Computed values

compound  symmetry  case  theory  result
NaAgBi$_{2}$S$_{4}$  Imma, #74  -  r2SCAN meta-GGA  E$_{f}$ -0.59 eV/atom
KSr$_{2}$GdTe$_{4}$  I4/mmm, #139  -  r²SCAN+rVV10  E$_{f}$ -1.78 eV/atom
CsLiAs2O6  C2  -  r2SCAN meta-GGA  mean atomic volume 18.1 Å^3/atom
GdCuAu  Imm2  -  r2SCAN meta-GGA  bulk modulus B 89 GPa
MnFeF$_{5}$  C222$_{1}$, #20  transition: Néel  r²SCAN+U fit to orders, mean field  molecular-field Néel point (fit to ordered spin states) 336 K
Ti$_{3}$SnB$_{4}$  Pmmm, #47  spin-restricted  r2SCAN meta-GGA  D$_{calc}$ 5.21 g/cm3; E$_{coh}$ 5.99 eV/atom; total density of states (TDOS) at E$_{F}$ 0.31 per eV per atom
BaBiAuO2  P21/m  -  r²SCAN+rVV10  net magnetic moment μ 0.00 μB/atom
CuNa₄TeO₆  C2/m, monoclinic  -  r2SCAN meta-GGA  net magnetic moment μ 0.00 μB/atom
rubidium strontium chloride RbSrCl₃  Pm3̄m, cubic  -  r²SCAN0  net magnetic moment μ 0.00 μB/atom
Li$_{2}$SrSnTe$_{4}$  I-42m, #121  -  HSE06 hybrid DFT  theoretical E$_{g}$ (direct) 1.15 eV
ThPt5Si  R-3m  -  r2SCAN meta-GGA  D$_{calc}$ 16.74 g/cm3; E$_{coh}$ 6.42 eV/atom; total density of states (TDOS) at E$_{F}$ 0.283 per eV per atom
BeTiN$_{2}$  C2/m, #12  -  r²SCANh  net magnetic moment μ 0.00 μB/atom
Tl2HgGeTe4  I-42m  -  r2SCAN meta-GGA  theoretical E$_{g}$ 0.41 eV
GdMg$_{5}$Cu$_{2}$  Immm, #71  -  r2SCAN meta-GGA  maximum on-site magnetic moment 7.22 μB; magnetization 0.00 T; absolute DOS spin polarization at E$_{F}$ 0.0 %; lowest energy among non-FM spin configurations, referenced to FM -16 meV per magnetic atom
Sc$_{2}$IrIn  Fm-3m, #225  -  r2SCAN meta-GGA  D$_{calc}$ 8.64 g/cm3; energy above the convex hull of competing phases 110 meV per atom; E$_{coh}$ 5.12 eV/atom; total density of states (TDOS) at E$_{F}$ 0.48 per eV per atom
Ti$_{2}$Mn$_{4}$Au$_{3}$  P4/nmm, #129  -  r2SCAN meta-GGA  mean atomic volume 16.0 Å^3/atom
Cd2Co3O8  P-1  -  r²SCAN+U  D$_{calc}$ 6.25 g/cm3; energy above the convex hull of competing phases 35 meV per atom
Sr$_{8}$NiSn  C2, #5  -  r2SCAN meta-GGA  maximum on-site magnetic moment 0.46 μB; magnetization 0.00 T; absolute DOS spin polarization at E$_{F}$ 0.0 %; lowest energy among non-FM spin configurations, referenced to FM -28 meV per magnetic atom
Li$_{2}$Cu$_{2}$IrO$_{6}$  C2/m, #12  -  r2SCAN meta-GGA  D$_{calc}$ 6.30 g/cm3; E$_{coh}$ 4.32 eV/atom
Cs$_{2}$TlAsI$_{6}$  Fm-3m, #225  -  r²SCAN+rVV10  net magnetic moment μ 0.00 μB/atom
K$_{2}$NaGaAs$_{2}$  Ibam, #72  -  DFT (PBE)  net magnetic moment μ 0.00 μB/atom
RbNaO  R-3m  -  vdW-DF3-opt2  D$_{calc}$ 3.27 g/cm3; energy above the convex hull of competing phases 40 meV per atom
Zr$_{7}$Zn$_{2}$Te$_{2}$  C2/m, #12  -  r2SCAN meta-GGA  net magnetic moment μ 0.00 μB/atom
TlC$_{4}$Br  Immm, #71  -  r²SCAN+rVV10  mean atomic volume 17.4 Å^3/atom